DFT results

bare zinc-blende ZnS(110), recoil ejection of S from the surface, one trajectory with 10.14 eV imparted along the outward normal to S lying 2.05 Å below the uppermost atom and held to the surface by 4 S-Zn bonds, 1.22 nm² surface cell at 0 K
functional: r2SCAN molecular dynamics
outward z-displacement of S at time 72.05 fs: 3.57 Å
outward z-displacement of S at time 85.91 fs: 4.02 Å
outward z-displacement of S at time 103.64 fs: 4.55 Å
outward z-displacement of S at time 122.66 fs: 5.08 Å
outward z-displacement of S at time 139.52 fs: 5.51 Å
outward z-displacement of S at time 160.83 fs: 6.01 Å